First-principles data

Task: estimate the r2SCAN result for an excess sulfur atom in a-Ta2N (in one cell, at the highest saddle of the easiest endless path, with nearby atoms Ta 2.35, Ta 2.40, Ta 2.41, Ta 2.44, Ta 2.60, N 2.68, Ta 2.68 Å away) (remark: a learned potential made the glass; no mode is imaginary here, as the unstable one also moves the host).
Answer: frequency of the lowest of three localized S vibrations with the host held fixed 262 1/cm, intermediate of the three vibrational eigenfrequencies of the S atom in a static host 375 1/cm and highest of the three S vibrational frequencies with host atoms fixed 434 1/cm